Computed values

Calculations on the band of the O-H stretch of weakly hydrogen-bonded OH bonded to Si (the higher in wavenumber of 2 such; 2 modes per cell) at the reacting site before the step O-HfCl3* + glycol → O-HfCl2(OCH2CH2OH)* + HCl (earlier: HfCl4 binds at O-H and loses Cl as HCl) on (101)-oriented alpha-cristobalite SiO$_{2}$ with 4.9 Q3 Si-OH surface sites per nm² (cell area 1.6 nm²) with DFT (PBEsol) (remark: not checked against measurements) yield an IR band intensity per simulation cell (electric field along the surface normal) of 140 km/mol.